First-principles data

r²SCAN+rVV10 run on (10-10) α-quartz SiO2 bearing 7.6 vicinal OH groups per nm², etch step (*O)2SiF2 + HF(g) → (*O)SiF3 + *OH (HF breaking the Si-O back bond, with a neighbouring group of the surface as the proton's relay; once the site has reacted with 1 HF), 1.31 nm² cell finished: final-state length of the newly formed Si–F bond = 1.57 Å, d(O–H), shorter of the two new bonds, product = 0.97 Å, product O-H bond length, longer of two newly formed bonds = 0.98 Å
r²SCAN+rVV10 run on H-Si(100) surface (2×1, 1 H on each dimer atom), etch step (*Si)2(*SiH)Si• + CH3F(g) → (*Si)2(*SiH)SiF + CH3(g) (the dangling bond taking F from CH3F), 1.18 nm² cell finished: final-state length of the newly formed Si–F bond = 1.62 Å